DFT results

Formula & Space group & System & Method & Remark & Result \\
\hline
reaction AlH3(N(CH3)3)* → AlH3* + N(CH3)3* on Al/Rh-terminated RhAl(110) precovered with 15.8 Al per nm² & - & periodic surface cell of 1.01 square nanometres & RPBE//rev-vdW-DF2 & the surface itself rearranges; an adsorbed state may be short-lived; the barrier may be too high, as the path starts above the reactants' lowest state & activation barrier relative to the adsorbed reactant 0.58 eV \\
antipolar orthorhombic Pbca Hf$_{0.5}$Zr$_{0.5}$O$_{2}$ with cation fractions of 3.12% calcium and 6.25% tantalum & - & zero external stress, random alloy modelled by one Zr$_{15}$Hf$_{14}$Ta$_{2}$CaO$_{64}$ SQS & r2SCAN meta-GGA & not checked against measurements & E − E_Pca2_1 -13.5 meV per formula unit \\
a Si vacancy near the interface of SiO2 on Si0.75Ge0.25(110) strained to Si & - & 2.9 Å into the Si0.75Ge0.25 from interface 1, at a site bonded to 2 Ge + 2 Si & HISS & one site in one model; includes a wider rearrangement of the stack; its rebonding leaves an atom further out short of a bond; not converged with the cell's size; the same calculation in HSE06 missed its lab check & (+1/0) charge transition level above the VBM of Si$_{0.75}$Ge$_{0.25}$ 0.02 eV; (0/-2) charge transition level above the VBM of Si$_{0.75}$Ge$_{0.25}$ 1.03 eV \\
monoclinic ZrO2 & P21/c & Ca on Zr's site next to N on O's site, in its lowest form at each charge & r2SCAN meta-GGA & not checked against measurements & relaxation volume in charge state +3 with the Fermi level at the valence band maximum 17.7 Å^3; charge-state +3 relaxation volume, Fermi level pinned to the conduction band edge 18.1 Å^3; strain derivative of the defect formation energy, dE_f/dε, for biaxial tension in the (001) plane, q = +3, E$_{F}$ at the VBM -137 meV/%; formation energy strain slope, uniaxial tension ∥ [100], q = +3, E$_{F}$ − E$_{VBM}$ = 0 -83 meV/% \\
4H-carborundum & - & defect pair of a B atom occupying a Si lattice site and a Be atom occupying a Si lattice site, 4H polytype, charge 0, spin 1/2, on the hexagonal site of Si and the hexagonal site of Si, about C1 symmetry, nucleus: Si with 4 C at 1.86 to 1.90 Å, 1.86 Å from the atom with the most spin & r²SCAN on HSE06 geometries & the cell is far too small for this state; the isotropic part lacks core polarization & isotropic part of the ²⁹Si hyperfine tensor 7.86 MHz; axial spin-dipolar term b of the ²⁹Si A-tensor (A∥ = a$_{iso}$ + 2b) -0.14 MHz \\
atomic Si adsorbed on Si-terminated Mo3Si(110) precovered with 5.9 O per nm² & - & periodic surface cell of 1.35 square nanometres & rev-vdW-DF2 & - & shortest Si-Si bond length at the adsorbate/surface interface 2.36 Å; d$_{min}$(Si–Mo), adsorbate Si to surface Mo 2.50 Å \\
InAlP2 (P-4m2) with Ge on 6.25% of the In sites (6.8×10²⁰ cm⁻³) & - & ordered alloy, periodic array of neutral dopants, at the undoped r2SCAN lattice, no spin-orbit coupling & TASK on r²SCAN geometries & not checked against measurements & conduction band velocity renormalization v/v$_{undoped}$ at the nominal Fermi level for one electron per dopant (corrected for Brillouin-zone folding) 0.97; conduction-band unfolding weight at the nominal Fermi energy for one electron per impurity 95 %; Ge-projected weight of the conduction band at the E$_{F}$ expected for one electron per dopant 4.5 %; CB weight on replaced host atom (undoped, at E$_{F}$ for n = N$_{dopant}$) 2.7 % \\
non-crystalline In-Ga oxide of metal composition In:Ga = 3:1 & - & O atom (bonded to 3 In and 1 Ga; 2.57 Å from the defect) at an O vacancy (charge +2; the missing O was bonded to 2 In and 2 Ga; nearest metals Ga at 2.0 Å, Ga at 2.1 Å, In at 2.6 Å, In at 2.7 Å and In at 3.6 Å) & LAK on r²SCAN geometries & such values missed their lab check; a learned potential made the glass & ¹⁷O quadrupolar coupling constant C_Q -2.37 MHz \\